Simulation summary

Calculations on perovskite-phase CaTiO3 with 1 zinc and 2 niobium co-substituted for titanium in every 8 formula units (space group P1, fully optimized lattice, most stable atomic arrangement found) with PBEsol (remark: not checked against measurements) yield a lowest optical phonon frequency at q = 0 (40-atom cell, no non-analytic correction) of 58 cm-1 and a max. optical phonon freq. at Γ (40-atom cell, no NAC) of 802 cm-1.
Calculations on perovskite (SrHfO3)_8 containing 1 substitutional Ce at Hf positions (P-1, stress-free) with PBEsol (remark: not checked against measurements) yield a lowest optical phonon frequency at q = 0 (40-atom cell, no non-analytic correction) of 62 cm-1 and a max. optical phonon freq. at Γ (40-atom cell, no NAC) of 793 cm-1.
Calculations on anatase-phase TiO2 with antimony substituting for 4 of the titanium atoms and 1 titanium vacancy in 12 formula units (space group P1, fully optimized lattice, most stable atomic arrangement found) with PBEsol (remark: not checked against measurements) yield a lowest optical phonon frequency at q = 0 (35-atom cell, no non-analytic correction) of 92 cm-1 and a max. optical phonon freq. at Γ (35-atom cell, no NAC) of 931 cm-1.